| Crystal | System | Method | Remark | Stable charge state across the 4H-SiC band gap [e] |
|---|---|---|---|---|
| a Si vacancy with 4 N in place of 4 C beside it near the interface of SiO2 on the polar faces of 4H-SiC | 3.2 Å into the 4H-SiC from interface 1, the Si face, (0001), of 4H-SiC against SiO2 | HISS | one site in one model; shallow levels aren't counted | 0.00 |